Calculated properties

Formula, Symmetry, Method, Remark, Energy of H2's fragments side by side in r2SCAN [eV]
NbPd6Ag(001) slab, P4/mmm, r²SCAN, "on the PdAg side of (001), next to Ag and Pd", -0.73